rev-vdW-DF2 with HSE06 band edges predicts that Ir on La's site in hexagonal La2O3 [P-3m1] (with the pure elements as reservoirs) (remark: not checked against measurements) has a formation energy with Fermi level in mid gap of 8.61 eV and a most stable charge with Fermi level in mid gap of -1 e.
DFT-HSE06 gives a W dopant on a Ga site (W_Ga) in InGaZnO4 [P2/m, #10] (Ga and Zn ordered in rows, charge +1, spin 1, about Cs symmetry, nucleus: W with 5 O at 1.88 to 2.14 Å, part of the defect and with the most spin) a net spin on the atom (in its Voronoi cell) of 1.485 electrons, a net s spin on the atom (in its PAW sphere) of 0.087 electrons, a net p spin on the atom (in its PAW sphere) of 0.003 electrons, a net d spin on the atom (in its PAW sphere) of 1.426 electrons and a net f spin on the atom (in its PAW sphere) of 0.001 electrons.